Within mBEEF, CoInMg3 (P4/mmm, tetragonal) (remark: doubtful: the cell and its end members may not have kept one structure) is found to have a mixing energy relative to CoIn4 and CoMg4 in the Pm-3m structure of -76.67 meV/atom.